[MACE-MPA-0 (machine-learned potential)] TiAg3 (space group P63/mmc), biaxial ε∥ = -2%, (0001) plane: average volume per atom = 17.0 Å³/atom
[OFR2] RaTiO3 (space group Pm-3m): average volume per atom = 13.1 Å³/atom
[DFT-PBEsol] Ba2SnPbO6 (space group R3): average volume per atom = 16.6 Å³/atom
[DFT (r2SCAN)] Ca2Rh3Mg (space group R-3m): average volume per atom = 18.5 Å³/atom
[PET-OMAD-S (machine-learned potential)] YHf2Rh3 (space group P4/mmm): average volume per atom = 17.8 Å³/atom
[DFT (r2SCAN)] La2LuAlO6 (space group R-3): average volume per atom = 12.7 Å³/atom
[rev-vdW-DF2] CsK2Br3 (space group Immm): average volume per atom = 40.7 Å³/atom
[PET-OMAD-S (machine-learned potential)] Cs2HfCl4Br2 (space group C2/m): average volume per atom = 31.6 Å³/atom